Computed values

crystal  symmetry  functional  K$_0$ [GPa]
Sn$_2$YCa  Pmc2$_1$  r2SCAN  55
C4H14N2O7S2Zn  P-1  r2SCAN+rVV10  24
Pt$_{12}$Mn$_3$Hf  P4/mmm  r2SCAN  231
PdNi$_3$Y$_2$P$_4$  P$\bar{4}$m2  r2SCAN  150